formula	symmetry	system	functional	remark	result
Zr$_{5}$SiSb$_{3}$	P6$_{3}$/mcm	dilute B substituting for Si	r2SCAN	-	solution enthalpy at the solid solubility limit 0.26 eV; relaxation volume ΔV$_{rel}$ -7.6 Å³ per solute atom
SrAl$_{4}$	I4/mmm	tungsten dissolved at low concentration	r2SCAN	it replaces Al	solution enthalpy at the solid solubility limit 1.26 eV; relaxation volume ΔV$_{rel}$ -5.1 Å³ per solute atom; binding energy E$_{b}$ of the most strongly bound adjacent solute–vacancy pair -0.49 eV
L12 ScAl$_{3}$	-	zirconium dissolved at low concentration	r2SCAN	it replaces Sc	solution enthalpy at the solid solubility limit -0.01 eV; relaxation volume ΔV$_{rel}$ -0.3 Å³ per solute atom
BiTi$_{8}$O$_{7}$	Cmmm	copper dissolved at low concentration	r2SCAN	it replaces Bi	solution enthalpy at the solid solubility limit -0.80 eV; relaxation volume ΔV$_{rel}$ -11.0 Å³ per solute atom
TiFeP	Pnma	copper dissolved at low concentration	r2SCAN	it replaces Fe	solution enthalpy at the solid solubility limit 0.33 eV; relaxation volume ΔV$_{rel}$ 0.8 Å³ per solute atom
Co$_{23}$B$_{6}$	Fm$\bar{3}$m	dilute O substituting for B	r2SCAN	-	solution enthalpy at the solid solubility limit 3.79 eV; relaxation volume ΔV$_{rel}$ 2.5 Å³ per solute atom; impurity magnetic moment 0.2 Bohr magnetons
Y$_{8}$Si$_{11}$	Imm2	silver dissolved at low concentration	r2SCAN	it replaces Si	solution enthalpy at the solid solubility limit 0.42 eV; relaxation volume ΔV$_{rel}$ 7.8 Å³ per solute atom
ThSi2-type YSi2	I41/amd	dilute Ni solute	r2SCAN	it replaces Si	solution enthalpy at the solid solubility limit -0.70 eV; relaxation volume ΔV$_{rel}$ -9.1 Å³ per solute atom